Calculated properties

orthorhombic AuAlSeS (space group Pma2) by PET-OMat-S+D3(BJ) (machine-learned potential) → average volume per atom 23.2 Å3/atom
tetragonal Ga₃N₂As (space group I4̄m2) by WC → DOS within ~0.2 eV of EF 0.103 states/eV per atom
4H-Ge, +3.6% equibiaxial strain in (112̄0), other strain components zero by Tersoff (force field) → frequency of the lowest Γ-point optical mode (negative values denote imaginary frequencies) 73.45 1/cm
rhombohedral Sr₃CuAg₂As₃ (space group R32) by PET-OMat-S (machine-learned potential) → Hill shear modulus 27.79 GPa, Hill-averaged Young's modulus 70.12 GPa, largest normal-mode wavenumber at the simulation cell's Brillouin-zone center 208.4 1/cm, mixing enthalpy with respect to P6̄m2 SrCuAs and P6̄m2 SrAgAs -1.402 meV atom⁻¹, Poisson's ratio (Hill) 0.262, vL (polycrystal) 3.896 km s⁻¹
orthorhombic SrN₆ (space group Fddd) by HSE06 → average volume per atom 15.2 Å3/atom
tetragonal PdPtNi₂ (space group P4/mmm) by SCAN → DOS within ~0.2 eV of EF 0.987 states/eV per atom, mean magnitude of the group velocity on the Fermi surface 3.696 10⁵ m/s, spin polarisation of the electronic states near the Fermi level -62.32 %, maximum atom-resolved spin moment 0.997 μB
Ag4SnSb (space group P4/mmm), +1.5% biaxial strain in the (110) plane by PBEsol (remark: doubtful) → strain energy per atom 3.451 meV atom⁻¹
trigonal Mg₂BeHg₃Te₆ (space group P3m1) by PET-OMat-S (machine-learned potential) → incompressibility 36 GPa
orthorhombic BaCdPt₂In (space group F222) by AM05 → average volume per atom 23.4 Å3/atom
PbSnSSe (space group R3m), at 1.5 GPa by PBEsol (remark: without LO-TO splitting) → maximum zone-center phonon frequency (no LO-TO splitting) 191 1/cm
tetragonal ZrTi₂CuCd₂ (space group I4/mmm), lattice parameters set to ZrTi₂CuIn₂ values by r2SCAN (remark: without LO-TO splitting) → maximum zone-center phonon frequency (no LO-TO splitting) 212 1/cm
Cd4Hg2S3TeSe2 (space group Cm), -1.2% biaxial strain in the (001) plane by r2SCAN (remark: without LO-TO splitting) → maximum zone-center phonon frequency (no LO-TO splitting) 284 1/cm
In3AlSb2As2 (space group R3m) by r2SCAN+SOC → DOS within ~0.2 eV of EF 0.016 states/eV per atom
tetragonal TiPtNiZn (space group I4̄m2), -1.5% [100] uniaxial strain by r2SCAN → computed Eg 0.00 eV
HgGa2Se2Te2 (space group C2) by PBEsol → average volume per atom 28.4 Å3/atom
tetragonal Li₂BaBiP (space group I4mm) by PBEsol → average volume per atom 23.7 Å3/atom
rhombohedral Sr₂NiCu (space group R3m) by r2SCAN → average volume per atom 29.9 Å3/atom
trigonal ordered KSe₀.₂₅S₀.₇₅ (space group P3m1) by AFQMC → cohesion energy 2.985 eV/atom
cubic HfPdCuIn (space group F4̄3m), (110) biaxial strain, ε = +4.5% by r2SCAN → crystallographic density Dx 10.91 g/cm^3, nearest-neighbor distance averaged over all atoms 2.742 Å, shortest In–neighbor distance in the first coordination shell 2.716 Å, maximum distance from In to its first-shell neighbors 2.969 Å, εzz (z normal to the (110) plane) -4.086 %
monoclinic SrLaO₄ (space group Cm), +2.25% equibiaxial strain in (100), other strain components zero by SOGGA (remark: doubtful: the average over energy may be far from the value at the Fermi level itself, and can even change the other way) → DOS within ~0.2 eV of EF 1.107 states/eV per atom
AlIn3Ge2S2 (space group C2) by MACE-MPA-0 (machine-learned potential) → incompressibility 52 GPa
hexagonal In₂GaAlO₆ (space group P6̄m2), at p = 10 GPa by HSE06 → computed Eg 3.90 eV
orthorhombic CsMgAgS₂ (space group Cmme), +3% equibiaxial strain in (010), other strain components zero by HSE06 → computed Eg 3.33 eV
orthorhombic In₃ScAl₂Sb₆ (space group Pmm2) by SevenNet-0 (machine-learned potential) → average volume per atom 34.3 Å3/atom
tetragonal Ti₃Mo₂Ni (space group P4/mmm) by PBEsol → incompressibility 179 GPa
BaBi2Al2O7 (space group R32) by HSE06 → frequency of the lowest Γ-point optical mode (negative values denote imaginary frequencies) 35.85 1/cm
trigonal Ta₂N (space group P3̄1m) by HSE06 → average volume per atom 13.2 Å3/atom
rhombohedral Ti₃Co₄Zn (space group R3̄m) by PBEsol → frequency of the lowest Γ-point optical mode (negative values denote imaginary frequencies) 140.4 1/cm
hexagonal NbSe (space group P6̄m2) by r2SCAN → crystallographic density Dx 7.994 g/cm^3, nearest-neighbor distance averaged over all atoms 2.641 Å, cell length a 3.442 Å, unit-cell parameter c 3.479 Å, average of the 6 shortest interatomic distances from the Se site 2.641 Å
orthorhombic NbV₂Si₆ (space group C222) by PBEsol → frequency of the lowest Γ-point optical mode (negative values denote imaginary frequencies) 150.2 1/cm
tetragonal Ni₅Cu (space group P4/mmm), lattice parameters set to Ni₅Ag values by EAM (force field) (remark: without LO-TO splitting) → maximum zone-center phonon frequency (no LO-TO splitting) 262 1/cm
half-Heusler LiZnN, -1% [111] uniaxial strain by SCAN → strain energy per atom 0.701 meV atom⁻¹, uniaxial stress (+ tensile, − compressive) -2.157 GPa